First-principles data

Formula & Symmetry & Method & Remark & Highest Γ-point phonon frequency [1/cm] \\
\hline
TlGa$_{4}$AlSb$_{6}$ & P3m1, no. 156 & GGA-PBEsol & without LO-TO splitting & 315 \\